cubic diamond (C), O(C)-Be(C) associate, charge -1, spin 1/2, about Cs symmetry, nucleus: C with 4 C at 1.53 to 1.55 Å, 2.33 Å from the atom with the most spin
functional: HSE06
smallest-magnitude principal value of the ¹³C hyperfine tensor: 32.4 MHz
principal ¹³C hyperfine coupling constant of intermediate magnitude: 32.9 MHz
principal ¹³C hyperfine coupling constant of largest magnitude: 44.1 MHz
part of the ¹³C hyperfine constant a_iso due to core-electron spin polarization: -3.05 MHz